Simulation summary

The (100) surface of Ag2HgSI2 (Cmc21) (20.3 Å film) was studied in sX-LDA, where its calculated minimum direct band gap equals 2.271 eV.
Within HLE17, a (010) slab of gallium aluminum telluride (GaAlTe3) (Cc, monoclinic) (t_film = 18.9 Å) is found to have a calculated minimum direct band gap of 1.295 eV.
The (100) surface of Ag3BrI2 (Imm2) (11.3 Å film) was studied in HSEsol, where its calculated minimum direct band gap equals 2.568 eV.
Within WC, Ga3AlBAs5 (Cm, monoclinic) is found to have a calculated minimum direct band gap of 0.795 eV.
Within GW (G0W0@r²SCAN), Ag2CdSiSeTe3 (Cm, monoclinic) is found to have a calculated minimum direct band gap of 1.111 eV.
ordered In0.8Al0.2P0.8Sb0.2 (010) (Imm2, orthorhombic) (t_film = 8.4 Å) was studied in DFT-LDA, where its calculated minimum direct band gap equals 0.601 eV.
A (110) slab of cesium silver bromide (Cs5AgBr4) (I4/mmm, tetragonal) (t_film = 3.6 Å) was studied in hybrid DFT (HSE06), where its calculated minimum direct band gap equals 2.675 eV.
A (11-20) slab of strontium arsenide (SrAs) (P-6m2, hexagonal) (t_film = 14.4 Å) was studied in hybrid DFT (HSE06), where its calculated minimum direct band gap equals 0.368 eV.
Within hybrid DFT (HSE06), CdZn2S2Se (11-20) (R3m, rhombohedral) (t_film = 7.9 Å) is found to have a calculated minimum direct band gap of 2.951 eV.
A (110) slab of francium potassium aluminum chloride (Fr2KAlCl6) (Fm-3m, cubic) (t_film = 7.5 Å) was studied in hybrid DFT (HSE06), where its calculated minimum direct band gap equals 5.211 eV.
A sheet of Sb6STe8 (Cm, monoclinic) (2 layers thick) was studied in MS0, where its calculated minimum direct band gap equals 0.502 eV.
Within HISS+SOC, ordered In0.4Al0.6P0.6As0.4 (010) (Cm, monoclinic) (t_film = 4.0 Å) is found to have a calculated minimum direct band gap of 2.999 eV.
ordered Ga0.25Al0.75P0.5Sb0.5 (010) (Cm, monoclinic) (t_film = 10.3 Å) was studied in HISS, where its calculated minimum direct band gap equals 1.740 eV.
Within DFT (r2SCAN), a (010) slab of tantalum niobium oxide (TaNbO5) (P21/m, monoclinic) (t_film = 5.7 Å) is found to have a calculated minimum direct band gap of 2.918 eV.
A (100) slab of cesium magnesium iodide (Cs2MgI4) (I4/mmm, tetragonal) (t_film = 8.7 Å) was studied in hybrid DFT (HSE06), where its calculated minimum direct band gap equals 3.818 eV.
ordered Cd0.2Hg0.8Te (100) (Imm2, orthorhombic) (t_film = 9.2 Å) was studied in vdW-DF3-opt1 (remark: doubtful: the cells may differ in a second way, such as a distortion that only some of them made, so their differences needn't come from the stated change), where its calculated minimum direct band gap equals 0.727 eV. As measured, bulk Cd0.2Hg0.8Te (alloy, F-43m) has a band gap of 0.16 eV (298 K, optical absorption).
Within hybrid DFT (HSE06), the (010) surface of Ga3AlAs2Sb2 (Cm) (6.3 Å film) is found to have a calculated minimum direct band gap of 0.909 eV.
dilead trioxide (001) (Pnma, orthorhombic) (t_film = 5.9 Å) was studied in hybrid DFT (HSE06), where its calculated minimum direct band gap equals 2.499 eV.
Within rev-vdW-DF2, α-stannous selenide is found to have a calculated minimum direct band gap of 0.692 eV. In experiments on SnSe (Pnma), the smallest direct gap is 1.3 eV (bulk).
YBO2Se (100) (Cmc21, orthorhombic) (t_film = 5.6 Å) was studied in hybrid DFT (HSE06), where its calculated minimum direct band gap equals 3.921 eV.
Within hybrid DFT (HSE06), a (100) slab of yttrium scandium nitride (YSc4N5) (I4/m, tetragonal) (t_film = 3.6 Å) is found to have a calculated minimum direct band gap of 1.895 eV.
Within hybrid DFT (HSE06), the (110) surface of Ta2SnO6 (C2/m) (10.6 Å film) is found to have a calculated minimum direct band gap of 3.827 eV.
Within DFT (PBEsol), a (11-20) slab of rubidium lithium aluminum fluoride (Rb2LiAlF6) (P-3m1, trigonal) (t_film = 11.7 Å) is found to have a calculated minimum direct band gap of 5.853 eV.
A sheet of lithium palladium bromide (Li2PdBr6) (P-31m, trigonal) (4 layers thick) was studied in vdW-DF2, where its calculated minimum direct band gap equals 0.780 eV.